Simulation summary

When the reaction O-H* + Mo(MeCp)(CO)2(NO) → O-Mo(CO)2(NO)* + MeCpH (Mo(MeCp)(CO)2(NO) = dicarbonyl(methylcyclopentadienyl)(nitrosyl)molybdenum) at a full inhibitor layer of acetic acid (bound by AcOH + OH* → C2H3O2* + H2O; 3.4 per nm²) on non-crystalline SiO₂ with 4.1 surface OH groups per square nanometer (surface cell area 1.45 nm², p = 10 Pa) is calculated with transition-state theory on optB88-vdW//r2SCAN+rVV10 (remark: not checked against measurements; one patch of a glass that a learned potential made; the slab has a lower form; with estimated vibrations), the log10 of the forward rate constant from the adsorbed state (s⁻¹) at 250 °C is -11.1. We ran transition-state theory on rev-vdW-DF2//r2SCAN+rVV10 on the reaction O-[C3H9Si]* + Ru(EtCp)2 → O-Ru(EtCp)* + [C3H9Si]EtCp (Ru(EtCp)2 = bis(ethylcyclopentadienyl)ruthenium) at a full inhibitor layer of (dimethylamino)trimethylsilane (bound by SiMe3(NMe2) + H* → SiC3H9* + C2H7N; 3.3 per nm²), less one molecule per cell, on Si₀.₅Ge₀.₅(100):OH,H with OH on Si and H on Ge in each dimer, alternating sides along the row (surface cell area 1.22 nm², p = 10 Pa) (remark: not checked against measurements; from a constrained structure, not a true saddle; one random arrangement of the alloy; with estimated vibrations) and found that its log10 of the forward rate constant from the adsorbed state (s⁻¹) at 250 °C is -37.3. We ran transition-state theory on rev-vdW-DF2//r2SCAN+rVV10 on the reaction [C4H9S]* + ZnEt2 → Et* + [C4H9S]ZnEt (ZnEt2 = diethylzinc) at a full inhibitor layer of butanethiol (bound by BuSH + OH* → C4H9S* + H2O; 3.3 per nm²), less one molecule per cell, on non-crystalline HfO₂ with 6.7 surface OH groups per square nanometer (surface cell area 1.19 nm², p = 10 Pa) (remark: not checked against measurements; one patch of a glass that a learned potential made; with estimated vibrations) and found that its log10 of the forward rate constant from the adsorbed state (s⁻¹) at 250 °C is 3.5. We ran transition-state theory on optB88-vdW//r2SCAN+rVV10 on the reaction ZnEt2 → ZnEt* + Et* (ZnEt2 = diethylzinc) on amorphous Al2O3 with 7.2 OH per nm² (1.11 nm² cell, gas at 10 Pa) (remark: r2SCAN+rVV10 missed its lab check on sticking probabilities; an approximate top, which may be no true saddle; one patch of a glass that a learned potential made; other bonds change too; the slab has a lower form; with estimated vibrations) and found that its log10 of the forward rate constant from the adsorbed state (s⁻¹) at 250 °C is 0.6. We ran transition-state theory on HSE06-D3(BJ)//r2SCAN+rVV10 on the reaction MoO2Br* + H2 → (MoO2Br·H2)* (with its H-H bond parted) on O-MoO₂Br*-bearing amorphous WO₃ surface (4.1 OH per nm², representing native WOx) formed by O-H* + MoO₂Br₂ → O-MoO₂Br* + HBr (surface cell area 1.46 nm², p = 10 Pa) (remark: not checked against measurements; a spin crossing wasn't calculated; one patch of a glass that a learned potential made; the path was followed in a higher electronic state; with estimated vibrations) and found that its log10 of the forward rate constant from the adsorbed state (s⁻¹) at 250 °C is -7.0. We ran transition-state theory on optB88-vdW//r2SCAN+rVV10 on the reaction [C5H4N]* + HfCp2Me2 → Me* + [C5H4N]Hf(C5H5)2Me* (HfCp2Me2 = bis(cyclopentadienyl)dimethylhafnium) at a full inhibitor layer of pyridine (bound by pyridine → C5H4N* + ½ H2; 4.7 per nm²), less one molecule per cell, on Cu(111) (clean surface) (surface cell area 1.48 nm², p = 10 Pa) (remark: not checked against measurements; an unconfirmed saddle; with estimated vibrations) and found that its log10 of the forward rate constant from the adsorbed state (s⁻¹) at 250 °C is -12.0. We ran transition-state theory on rev-vdW-DF2//r2SCAN+rVV10 on the reaction MoOF3* + H2 → MoHF3(OH)* on O-MoOF₃*-bearing hydroxylated monoclinic ZrO₂(-111) (4.5 bridging OH per nm²), from O-H* + MoOF₄ → O-MoOF₃* + HF (surface cell area 1.33 nm², p = 10 Pa) (remark: not checked against measurements; includes a rearrangement of the surface; with estimated vibrations) and found that its log10 of the forward rate constant from the adsorbed state (s⁻¹) at 250 °C is -1.6. We ran transition-state theory on optB88-vdW//r2SCAN+rVV10 on the reaction Ru(EtCp)2 → Ru(EtCp)* + EtCp* (opening one of the surface's Si-N bonds; Ru(EtCp)2 = bis(ethylcyclopentadienyl)ruthenium) on amorphous Si₃N₄ with F and NH surface densities of 4.3 and 4.3 nm⁻², respectively (surface cell area 1.16 nm², p = 10 Pa) (remark: r2SCAN+rVV10 missed its lab check on sticking probabilities; crowded by its periodic images; its edge-sharing tetrahedra may be unusually reactive; one patch of a glass that a learned potential made; the slab has a lower form; with estimated vibrations) and found that its log10 of the forward rate constant from the adsorbed state (s⁻¹) at 250 °C is -13.1. We ran transition-state theory on optB88-vdW//r2SCAN+rVV10 on the reaction SiH3(NiPr2) → SiH3* + NiPr2* (SiH3(NiPr2) = (diisopropylamino)silane) at a full inhibitor layer of aniline (bound by aniline → C6H6N* + ½ H2; 2.7 per nm²) on W(110) (clean surface) (surface cell area 1.48 nm², p = 10 Pa) (remark: not checked against measurements; from a constrained structure, not a true saddle; the inhibitors move aside, over an unknown barrier; with estimated vibrations) and found that its log10 of the forward rate constant from the adsorbed state (s⁻¹) at 250 °C is -18.4. When the reaction Mo(CO)6 → Mo(CO)5* + CO* at a full inhibitor layer of butyltrihydroxysilane (bound by Si(nBu)(OH)3 → SiC4H11O3* + ½ H2; 5.6 per nm²) on bare TiN(100) (1.78 nm² cell, gas at 10 Pa) is calculated with transition-state theory on rev-vdW-DF2//r2SCAN+rVV10 (remark: not checked against measurements; a structure isn't fully relaxed; a surface atom is drawn up, over an unknown barrier; from a constrained structure, not a true saddle; its electronic state is in doubt; with estimated vibrations), the log10 of the forward rate constant from the adsorbed state (s⁻¹) at 250 °C is -86.1. We ran transition-state theory on rev-vdW-DF2//r2SCAN+rVV10 on the reaction HfCp(NMe2)3 → Hf(C5H5)(NMe2)2* + NMe2* (HfCp(NMe2)3 = (cyclopentadienyl)tris(dimethylamido)hafnium) on clean (110)-oriented NiAl surface (surface cell area 0.92 nm², p = 10 Pa) (remark: this method missed its lab check on sticking probabilities; crowded by its periodic images; the saddle may be that of another motion) and found that its log10 of the forward rate constant from the adsorbed state (s⁻¹) at 250 °C is 8.2. We ran transition-state theory on optB88-vdW//r2SCAN+rVV10 on the reaction [C12H28NSi]* + Ru(EtCp)2 → EtCp* + [C12H28NSi]Ru(EtCp)* (Ru(EtCp)2 = bis(ethylcyclopentadienyl)ruthenium) at a full inhibitor layer of (dimethylamino)dimethyl(octyl)silane (bound by SiMe2(nOct)(NMe2) → SiC12H28N* + ½ H2; 1.9 per nm²), less one molecule per cell, on Ru(0001) (clean surface) (surface cell area 1.57 nm², p = 10 Pa) (remark: not checked against measurements; a structure isn't fully relaxed; from a constrained structure, not a true saddle; the reference layer relaxed to a lower form; with estimated vibrations) and found that its log10 of the forward rate constant from the adsorbed state (s⁻¹) at 250 °C is -27.3. We ran transition-state theory on optB88-vdW//r2SCAN+rVV10 on the reaction Ru(tmm)(CO)3 → Ru(tmm)(CO)3* (between the inhibitors; Ru(tmm)(CO)3 = tricarbonyl(trimethylenemethane)ruthenium) at a full inhibitor layer of trimethoxy(propyl)silane (bound by Si(nPr)(OMe)3 → SiC6H15O3* + ½ H2; 1.4 per nm²) on Co(0001) (clean surface) (surface cell area 1.47 nm², p = 10 Pa) (remark: not checked against measurements; from a constrained structure, not a true saddle; the top may be a constrained point on the way into the layer; with estimated vibrations) and found that its log10 of the forward rate constant from the adsorbed state (s⁻¹) at 250 °C is 7.6. When the reaction [C6H5N]H* + Ru(EtCp)2 → [C6H5N]Ru(EtCp)* + EtCpH (Ru(EtCp)2 = bis(ethylcyclopentadienyl)ruthenium) at a full inhibitor layer of aniline (bound by aniline + OH* → C6H6N* + H2O; 2.7 per nm²), less one molecule per cell, on a-MoO₃ surface (4.1 OH nm⁻²) representing the native oxide of molybdenum (surface cell area 1.46 nm², p = 10 Pa) is calculated with transition-state theory on optB88-vdW//r2SCAN+rVV10 (remark: not checked against measurements; one patch of a glass that a learned potential made; with estimated vibrations), the log10 of the forward rate constant from the adsorbed state (s⁻¹) at 250 °C is -8.0. We ran transition-state theory on rev-vdW-DF2//r2SCAN+rVV10 on the reaction [C5H7O2]* + MoF6 → F* + [C5H7O2]MoF5* at a full inhibitor layer of acetylacetone (enol) (bound by Hacac → C5H7O2* + ½ H2; 3.3 per nm²) on Mo(110) (clean surface) (surface cell area 1.54 nm², p = 10 Pa) (remark: not checked against measurements; each molecule is taken to wait as the bound ion; the adsorbed precursor is ionized, so this holds only at about one per cell; with estimated vibrations) and found that its log10 of the forward rate constant from the adsorbed state (s⁻¹) at 400 °C is -9.8. When the reaction HfCp(NMe2)3 → Hf(C5H5)(NMe2)2* + NMe2* (with further changes of bonds; HfCp(NMe2)3 = (cyclopentadienyl)tris(dimethylamido)hafnium) on bare NiSi(010), in the setting Pnma, whose b is the shortest axis (1.13 nm² cell, gas at 10 Pa) is calculated with transition-state theory on rev-vdW-DF2//r2SCAN+rVV10 (remark: this method missed its lab check on sticking probabilities; crowded by its periodic images; the slab has a lower form), the log10 of the forward rate constant from the adsorbed state (s⁻¹) at 250 °C is 9.7. We ran transition-state theory on HSE06-D3(BJ)//r2SCAN+rVV10 on the reaction Si-H* + Mo(NtBu)2(NMe2)2 → Si-(Mo(NtBu)2(NMe2)2·H)* (Mo(NtBu)2(NMe2)2 = bis(tert-butylimido)bis(dimethylamido)molybdenum) on H/Si(100)-(2×1) at one H per dimer atom (surface cell area 2.36 nm², p = 10 Pa) (remark: r2SCAN+rVV10 missed its lab check on sticking probabilities; with estimated vibrations) and found that its log10 of the forward rate constant from the adsorbed state (s⁻¹) at 250 °C is 2.5. We ran transition-state theory on ωB97M-V//r2SCAN+rVV10 on the reaction O-H* + HfCl4 → O-HfCl3* + HCl on hydroxylated (0001) face of hexagonal La₂O₃ at an areal OH density of 10.0 nm⁻² (surface cell area 1.20 nm², p = 10 Pa) (remark: r2SCAN+rVV10 missed its lab check on sticking probabilities; a higher saddle may lie on the way; includes a rearrangement of the surface; other bonds change too; the saddle may be that of another motion; the slab has a lower form; the surface has many forms, and lower ones may exist) and found that its log10 of the forward rate constant from the adsorbed state (s⁻¹) at 250 °C is 1.8. We ran transition-state theory on optB88-vdW//r2SCAN+rVV10 on the reaction Si3H8 → Si2H5* + SiH3* on bare Ge(100), with buckled dimers (p(2×2)) (1.28 nm² cell, gas at 10 Pa) (remark: r2SCAN+rVV10 missed its lab check on sticking probabilities; a lower path may exist; with estimated vibrations) and found that its log10 of the forward rate constant from the adsorbed state (s⁻¹) at 250 °C is 4.4. We ran transition-state theory on rev-vdW-DF2//r2SCAN+rVV10 on the reaction Mo(PhEt)(PhEt·H)* + H2 → MoH(PhEt)(PhEt·H)* + H* (with that H on an atom that held the fragment) on a-TiO₂/O-Mo(PhEt)(PhEt·H)* with 4.1 OH nm⁻², formed via O-H* + Mo(PhEt)2 → O-Mo(PhEt)(PhEt·H)* (surface cell area 1.46 nm², p = 10 Pa) (remark: not checked against measurements; a lower path may exist; one patch of a glass that a learned potential made; the precursor's own reaction is doubtful; with estimated vibrations) and found that its log10 of the forward rate constant from the adsorbed state (s⁻¹) at 250 °C is -1.8.